Nb₂Pt₃ in Immm, #71 was studied in HSE, where its average DOS within approximately ±0.2 eV of the Fermi level equals 0.453 states/eV per atom.

Within PET-MAD-S 1.6 (machine-learned potential), Pt₂AuTe₃ in P-3m1, #164 is found to have a second-order elastic constant C11 of 98.77 GPa, a second-order elastic constant C12 of 56.40 GPa, a second-order elastic constant C13 of 49.30 GPa, a second-order elastic constant C33 of 70.70 GPa and a second-order elastic constant C44 of 0.29 GPa.

A neutral V_C center (next to 6 Nb) in TiNbCSn in P-3m1, #164 (periodic cell with 32 atoms) was studied in r2SCAN+SOC, where its average DOS within approximately ±0.4 eV of the Fermi level equals 0.484 states/eV per atom.

Within r²SCAN, TiV₅Pt₂ in P-4m2, #115 is found to have an average volume per atom of 14 A^3/atom.

BaAg₂SiSe₂Te₂ in C2, #5 was studied in r²SCAN, where its hole effective mass mh* harmonically averaged over directions equals 0.373 m_e.

Within HSE, a neutral Hᵢ center in CdIn₂GeO₆ in R3, #146 (periodic cell with 40 atoms) is found to have a computed largest energy gap near the Fermi level of 2.409 eV and a computed HOMO-LUMO gap of 0.000 eV.

A Cl_Br center in K2PtCl6-type K₂RuBr₆ (1-in-24 replacement) was studied in r²SCAN (remark: doubtful: the cells may be in different spin or electronic states, so their differences needn't come from the stated change), where its substitutional energy equals -0.6 eV.

Within AM05, YAl₂InN₄ in C2/m, #12 is found to have a computed E_gap of 1.9 eV.

ordered Zr₀.₅Ti₁.₅VSi₃ in Pm, #6 was studied in r²SCAN, where its a-axis lattice constant equals 4.212 angstrom, its b lattice parameter equals 3.850 angstrom and its c lattice constant equals 10.66 angstrom.

Within PBEsol+DMFT, the Mn₂Ga₂Sn(0001) surface in P-3m1, #164 (slab thickness = 5.0 Å) is found to have a computed E_gap of 0.0 eV.

TiAl (titanium aluminide) in R-3m, #166 was studied in LDA, where its average DOS within approximately ±0.2 eV of the Fermi level equals 1.134 states/eV per atom and its mean carrier speed at the Fermi energy equals 3.085 10⁵ m/s.

Within r2SCAN+SOC, VW₇ in P4/mmm, #123 is found to have an average DOS within approximately ±0.4 eV of the Fermi level of 0.368 states/eV per atom.

Within r²SCAN, the SrCuAs(11-20) surface in P-6m2, #187 (slab thickness = 4.2 Å) is found to have an electron affinity χ of 2.5 eV.

the KYTe₂(10-10) surface in R-3m, #166 (slab thickness = 5.1 Å) was studied in LDA, where its electron affinity χ equals 3.5 eV.

A sheet of WMoSeTe3 in Pmn21 (1 layer) was studied in LDA (remark: doubtful), where its E_vac − E_VBM equals 5.3 eV.

The (11-20) surface of TiTa2Ru4Al in R-3m (8.7 Å film) was studied in WC, where its work function Φ equals 4.4 eV.

Ba₂Mg₄GaSn₃ in C222, #21 was studied in GAM, where its average DOS within approximately ±0.4 eV of the Fermi level equals 0.385 states/eV per atom.

Within HSE, a (100) surface slab of Ag₂Sn (thickness ~7 Å, Bi replacing the outermost Sn atoms) is found to have a computed E_gap of 0.0 eV.

Within r2SCAN+D3(BJ)-ATM, As substituting for Sb (site 1 of 2) in In5AlP4Sb2 in P3m1 (1 in 6) (remark: doubtful: it includes the strain energy of another functional's geometry) is found to have a substitutional energy of -0.7 eV.

Within GGA-PBEsol, a Bi_Sn center (site 2 of 2) in SnGe₅ in P1, #1 (1-in-6 replacement) is found to have a substitutional energy of 0.9 eV.

the Li₂HCl(11-20) surface in R-3m, #166 (slab thickness = 8.3 Å) was studied in r2SCAN+D3(BJ), where its computed Eg^dir equals 4.149 eV.

A neutral V_Ca center in CaZrF₆ (calcium hexafluorozirconate) in Cmme, #67 (periodic cell with 32 atoms) was studied in r2SCAN+D3(BJ), where its net magnetic moment of the simulation cell (spin only) equals 2 μ_B and its largest on-site spin moment equals 0.473 μ_B.

Mg₆Sb₂N in Fm-3m, #225 was studied in LAK, where its computed E_gap equals 0.0 eV.

Within HSE, Y₅NiSe₄ in I4/m, #87 (remark: doubtful: it includes the strain energy of another functional's geometry) is found to have a formation energy of -1.7 eV per atom.